Ni(111) with an adatom, added Ni atom (originally bonded to 3 Ni) carrying 2 Cl, 1.30 nm² cell by r2SCAN+rVV10 => Bader charge of the Ni atom 0.49 e, total Bader charge of the ligands -1.08 e, displacement of the Ni atom away from the surface 0.17 Å, shortest surface bond of the Ni atom 2.35 Å, Nb(Ni–surface), remaining 2
Si2CN4 (Aea2), Ni on Si's site by DFT-r2SCAN => QTAIM charge of the Ni atom with the defect in the -1 charge state 1.32 e, QTAIM charge of the Ni atom with the defect in the -2 charge state 1.16 e
Al7BN8 (Cm), Ni on B's site, an ordered alloy by DFT-r2SCAN => QTAIM charge of the Ni atom with the defect in the +1 charge state 1.20 e, QTAIM charge of the Ni atom with the defect in the 0 charge state 1.20 e, QTAIM charge of the Ni atom with the defect in the -1 charge state 1.03 e, QTAIM charge of the Ni atom with the defect in the -2 charge state 0.55 e